Calculated properties

NaScTe2 (R-3m, no. 166) was studied in PBEsol, where its average electron effective mass equals 0.56 m_e.
Within PBEsol, NaHBrI (Pm, no. 6) is found to have an average electron effective mass of 0.31 m_e.
KHI2 (P63/mmc, no. 194) was studied in r2SCAN, where its average electron effective mass equals 0.57 m_e.
InB3N4 (P-43m, no. 215) was studied in r2SCAN, where its average electron effective mass equals 0.82 m_e.
Within r2SCAN, Cs2InBiIBr5 (P1, no. 1) (remark: doubtful) is found to have an average electron effective mass of 0.19 m_e.
SnPb2SiO8 (P2/m, no. 10) was studied in r2SCAN, where its average electron effective mass equals 0.16 m_e.
Within BEEF-vdW, Ba2ScO3Cl (P4/nmm) is found to have an average electron effective mass of 0.70 m_e.
Within PBEsol, RbLiHgTe (F-43m, no. 216) is found to have an average electron effective mass of 0.34 m_e.
Within PBEsol, InB4N5 (Imm2, no. 44) is found to have an average electron effective mass of 0.49 m_e.
Within r2SCAN+D3(BJ), TiSe2Cl2 (P-1, no. 2) (remark: doubtful) is found to have an average electron effective mass of 2.57 m_e.
MgIn2S2Te2 (C2, no. 5) was studied in PBEsol, where its average electron effective mass equals 0.17 m_e.
Within r2SCAN, Mo4SnPb3O16 (R3, no. 146) (remark: doubtful) is found to have an average electron effective mass of 3.12 m_e.
Within r2SCAN, Cd4HgSe5 (I-4m2, no. 119) is found to have an average electron effective mass of 0.07 m_e.
Within rSCAN, SrSn2Te3 (P-3m1, no. 164) is found to have an average electron effective mass of 0.19 m_e.
Within optB88-vdW, PtGeS2Se (C2/m, no. 12) is found to have an average electron effective mass of 0.43 m_e.
Within OFR2, CsRbAuBr (F-43m, no. 216) is found to have an average electron effective mass of 0.44 m_e.
Within BEEF-vdW, Al7P4Sb2As (P1, no. 1) (remark: doubtful) is found to have an average electron effective mass of 0.34 m_e.
OsHBr6 (C2/m, no. 12) was studied in r2SCAN+D3(BJ), where its average electron effective mass equals 2.19 m_e.
Within HSE06, RbLi2Sb (Amm2, no. 38) is found to have an average electron effective mass of 0.23 m_e.
Within PBEsol, Mg2Cd2ZnTe5 (I-4m2, no. 119) is found to have an average electron effective mass of 0.11 m_e.
Within r2SCAN+D3(BJ), HfSnSe3S (Cm) (remark: doubtful) is found to have an average electron effective mass of 0.51 m_e.
Within r2SCAN+D3(BJ)+SOC, ZrIrSb (F-43m) is found to have an average electron effective mass of 0.41 m_e.
Within HSE06, CuIn2PS2 (I-4m2) is found to have an average electron effective mass of 0.12 m_e.
Within r2SCAN+rVV10, BaSr2ZnSi2O8 (P-3m1, no. 164) is found to have an average electron effective mass of 0.40 m_e.
Within TASK, Cd4PbS3Te2 (R3m, no. 160) is found to have an average electron effective mass of 0.27 m_e.
Cd2AlPN4 (Pmn21, no. 31) was studied in PBEsol, where its average electron effective mass equals 0.27 m_e.
Cd2SnSiAs4 (I-4, no. 82) was studied in HSE06, where its average electron effective mass equals 0.05 m_e.
Within mBEEF, Mg4BiSbAs2O12 (Amm2) is found to have an average electron effective mass of 0.86 m_e.
PbSi5C6 (C222) was studied in PBEsol, where its average electron effective mass equals 0.37 m_e.
Ga2Al4PNAs4 (Cm, no. 8) was studied in r2SCAN, where its average electron effective mass equals 0.14 m_e.
Within r2SCAN+D3(BJ), Al2SeS (Pmn21) (remark: doubtful) is found to have an average electron effective mass of 1.12 m_e.
Within mBJ, ScPdP (F-43m, no. 216) is found to have an average electron effective mass of 1.41 m_e.